Compound, Symmetry, Functional, Formation enthalpy [eV/atom], experimental value
Yb6IrO12, R-3, DFT (r2SCAN), -2.9, -
Mn2RhSi, F-43m, DFT (r2SCAN), -0.4, -
LaSc4S6, Cmcm, DFT (r2SCAN), -2.2, -
LaYIn2, Fm-3m, DFT (r2SCAN), -0.6, -
potassium selenate (K2SeO4), Fddd, DFT (r2SCAN), -1.5, K2SeO4 (Pnma): formation enthalpy -1.6435 eV/atom (298 K)
CaScMg6, P4/mmm, DFT (r2SCAN), 0.0, -
Cs3LiPu2Se6, C2/m, r²SCAN+rVV10, -1.6, -
Cs2KSb, P63/mmc, r²SCAN+rVV10, -0.6, -
PrAg2Ge2, I4/mmm, DFT (r2SCAN), -0.5, -
YMg9Pd2, I41/amd, DFT (r2SCAN), -0.3, -
K2ZnSi4O10, P212121, DFT (r2SCAN), -2.8, -
LaAg2BiO2S2, P4mm, DFT (r2SCAN), -1.5, -
Ac3RuO8, C2/m, DFT (r2SCAN), -2.7, -
SrAgZn3, Cmcm, DFT (r2SCAN), -0.2, -
BaMg4Ge2, P42/mnm, DFT (r2SCAN), -0.4, -
TaNiAu, Imm2, DFT (r2SCAN), -0.2, -
TlReCl6, C2/c, r²SCAN+rVV10, -1.0, -
Na4PbS4, P-421c, DFT (r2SCAN), -1.0, -
Zr2Ir3Si5, Ibam, DFT (r2SCAN), -0.9, -
Li4HgCl6, Cm, r²SCAN+rVV10, -1.7, -
NaFe3O5, Pnnm, r²SCAN+U, -1.7, -
indium fluoride (InF3), Im-3, DFT (r2SCAN), -2.8, InF3 (R-3c): formation enthalpy -1189.9 kJ/mol (298 K)
Ni3PtAl4, P4/mmm, DFT (r2SCAN), -0.7, -
K2PbMnI6, R-3, r²SCAN+U+rVV10, -1.1, -